Compound; Symmetry; System; Theory; Remark; Total energy with respect to the ferromagnetically initialised solution [meV per Fe atom]
Fe4N3; I4/mmm, #139; without spin polarization; GGA-PBEsol; doubtful; 119.0
FeCSi; C2/m, #12; (010)-layered antiferromagnetic order; WC; doubtful: it includes the strain energy of another functional's geometry; -26.95
Fe5Ga; C2/m, #12; without spin polarization; HSEsol; doubtful: it includes the strain energy of another functional's geometry; 1821
CsFeI3; P63/mmc, #194; (0001)-layered antiferromagnetic order; r²SCAN; doubtful: the run may have ended in a false, metastable or unconverged electronic or spin state; -21.24
Fe12GaGe3; Imm2, #44; (010)-layered antiferromagnetic order; SOGGA; doubtful: it includes the strain energy of another functional's geometry; 108.1
RaSrCaFeS6; F-43m, #216; (001)-layered antiferromagnetic order; r²SCAN; doubtful: it includes the strain energy of another functional's geometry; 6.74
Cs2FeF6; P-3m1, #164; without spin polarization; GGA-PBEsol; doubtful; 633.2
Fe5Pt6Pd; Cmmm, #65; without spin polarization; GAM; doubtful: it includes the strain energy of another functional's geometry; 1544
La3FeO6; Cmc21; no spin; WC; doubtful: it includes the strain energy of another functional's geometry; 1860
BaLa2FeS5; I4/mcm, #140; without spin polarization; MS-B86bl; doubtful: it includes the strain energy of another functional's geometry; 1187
FePt5; Cmmm, #65; without spin polarization; LDA; doubtful: it includes the strain energy of another functional's geometry; 925.9
Fe2Pd3Au; P4/mmm, #123; (110)-layered antiferromagnetic order; r²SCAN; doubtful: it includes the strain energy of another functional's geometry; 193.1
BaLaFeSnO6; Pc, #7; without spin polarization; vdW-DF2; doubtful: it includes the strain energy of another functional's geometry; 1568
LaFe2Ga; P63/mmc, #194; without spin polarization; HSE; doubtful: it includes the strain energy of another functional's geometry; 1212
Cs2RbFeF6; I4/m, #87; (110)-layered antiferromagnetic order; r²SCAN; doubtful: it includes the strain energy of another functional's geometry; 0.86
NaFe2BiO6; R3; spins alternating (0001) planes; LDA; doubtful: it includes the strain energy of another functional's geometry; 89.33
YbFe2Ge2; I4/mmm, #139; (110)-layered antiferromagnetic order; PBEsol+SOC; doubtful: it includes the strain energy of another functional's geometry; 2.99
Fe3In2B2; Cmmm; spins alternating (100) planes; r²SCAN; doubtful: it includes the strain energy of another functional's geometry; 47.32
PtPd3Fe4; I4/mmm, #139; (110)-layered antiferromagnetic order; rMS-RPBEl; doubtful: it includes the strain energy of another functional's geometry; 59.54
Fe5Ge; P-3m1, #164; without spin polarization; LDA+SOC; doubtful: it includes the strain energy of another functional's geometry; 155.9
Nb3WFe2; P4/mmm, #123; without spin polarization; SCAN; doubtful: it includes the strain energy of another functional's geometry; 326.2
Zr3Fe8Zn; R3m, #160; without spin polarization; r²SCAN; doubtful: it includes the strain energy of another functional's geometry; 560.5
Fe2Sn; P-3m1, #164; without spin polarization; MS0; doubtful: it includes the strain energy of another functional's geometry; 441.7
Fe3Pd5; Cmmm, #65; (100)-layered antiferromagnetic order; PBEsol+SOC; doubtful: it includes the strain energy of another functional's geometry; 27.38